Simulation summary

| Compound | Space group | Functional | Density [g/cm³] | Mean distance to the nearest neighbour [Å] | Lattice constant a [Å] | Lattice constant b [Å] | Lattice constant c [Å] | Mean distance from the V site to its 6 nearest neighbours [Å] |
|---|---|---|---|---|---|---|---|---|
| Nb₃VO₈F₄ | Pmm2 | HSE06 | 3.812 | 1.851 | 5.637 | 7.353 | 5.608 | 1.954 |